{"formula": "Y4N2S", "sg": "C2/m", "xc": "DFT (r2SCAN)", "resistivity times mean free path along worst axis [×10⁻¹⁶ Ω m²]": 56.9}
{"formula": "CaY2Ru", "sg": "P4/mmm", "xc": "DFT (r2SCAN)", "resistivity times mean free path along worst axis [×10⁻¹⁶ Ω m²]": 120}
{"formula": "NiPt5Bi", "sg": "P4/mmm", "xc": "DFT (r2SCAN)", "resistivity times mean free path along worst axis [×10⁻¹⁶ Ω m²]": 18.4}
{"formula": "Mn2VTi3", "sg": "P4/mmm", "xc": "DFT (r2SCAN)", "resistivity times mean free path along worst axis [×10⁻¹⁶ Ω m²]": 27.8, "spin polarisation of current [%]": -15}
{"formula": "ScMnGa4", "sg": "Pmma", "xc": "DFT (r2SCAN)", "resistivity times mean free path along worst axis [×10⁻¹⁶ Ω m²]": 32.4}
{"formula": "Zn2MgSr5", "sg": "I4/mcm", "xc": "DFT (r2SCAN)", "resistivity times mean free path along worst axis [×10⁻¹⁶ Ω m²]": 50.9}
{"formula": "Al3FeY2", "sg": "R-3m", "xc": "DFT (r2SCAN)", "resistivity times mean free path along worst axis [×10⁻¹⁶ Ω m²]": 16.1, "spin polarisation of current [%]": 39}
{"formula": "InBa3N", "sg": "P-1", "xc": "r²SCAN+rVV10", "resistivity times mean free path along worst axis [×10⁻¹⁶ Ω m²]": 386}
{"formula": "IrLa2Ba", "sg": "R3m", "xc": "DFT (r2SCAN)", "resistivity times mean free path along worst axis [×10⁻¹⁶ Ω m²]": 92.6}
{"formula": "SrF", "sg": "P4/nmm", "xc": "r²SCAN+rVV10", "resistivity times mean free path along worst axis [×10⁻¹⁶ Ω m²]": 480}
{"formula": "Nb2MgSe4", "sg": "C2/m", "xc": "DFT (r2SCAN)", "resistivity times mean free path along worst axis [×10⁻¹⁶ Ω m²]": 100}
{"formula": "Sr2Cu", "sg": "Pnma", "xc": "r²SCAN+rVV10", "resistivity times mean free path along worst axis [×10⁻¹⁶ Ω m²]": 63.5}
{"formula": "AlSr2", "sg": "I4/mmm", "xc": "DFT (r2SCAN)", "resistivity times mean free path along worst axis [×10⁻¹⁶ Ω m²]": 115}
{"formula": "Rh2La3", "sg": "R-3", "xc": "DFT (r2SCAN)", "resistivity times mean free path along worst axis [×10⁻¹⁶ Ω m²]": 39.2, "spin polarisation of current [%]": -6}
{"formula": "CuCa2Sr", "sg": "P4/mmm", "xc": "DFT (r2SCAN)", "resistivity times mean free path along worst axis [×10⁻¹⁶ Ω m²]": 57.7}
{"formula": "ZnLaSr", "sg": "I4mm", "xc": "DFT (r2SCAN)", "resistivity times mean free path along worst axis [×10⁻¹⁶ Ω m²]": 230}